Computed values

Cu3InS4 (space group Pmn21)
functional: r2SCAN meta-GGA
mean Bader charge on copper atoms: 0.63 e
mean Bader charge on indium atoms: 1.31 e
mean Bader charge on sulfur atoms: -0.80 e

TaPtCu4 (space group F-43m)
functional: r2SCAN meta-GGA
elastic stiffness constant C11: 349 GPa
elastic stiffness constant C12: 155 GPa
elastic stiffness constant C44: 100 GPa

LiPO3 (space group P21/c)
functional: r2SCAN meta-GGA
E(VB) − E(VB−1): 0.00 eV

Ag4 Ca3 In7 (space group C2/m)
functional: r2SCAN meta-GGA
Ca 3d partial density of states at the Fermi level per eV per Ca atom: 0.41
Ag 4d partial density of states at the Fermi level per eV per Ag atom: 0.046
In 5s partial density of states at the Fermi level per eV per In atom: 0.065
In 5p partial density of states at the Fermi level per eV per In atom: 0.40